- Ga2SiTe in I-42d, gap: HSE06, wavelength: 2000, thickness: 500: r2SCAN with independent particles and HSE06's gap, at 2000 nm refractive index n at 2000 nm (below the direct band gap) 3.439, double refraction at 2000 nm (if that is longer than the direct-gap wavelength) 0.034
- HgAg2GeTeS3 in P1, no. 1, gap: own, wavelength: 2000, thickness: 500: r2SCAN with independent particles and r2SCANh's gap, at 2000 nm refractive index n at 2000 nm (below the direct band gap) 2.83, double refraction at 2000 nm (if that is longer than the direct-gap wavelength) 0.185